Compound	Space group	Method	Debye characteristic temperature from elastic data [K]
Sc₆Ru₅Ge	Immm	GGA-PBEsol	397.4
H₂HgNBr	Pmma	r²SCAN+D3(BJ)	166.3
MgZn₂CdO₄	Pmmm	SevenNet-0 (machine-learned potential)	454.4
Cs₂CuAgO₂	Fmmm	HSE	149.2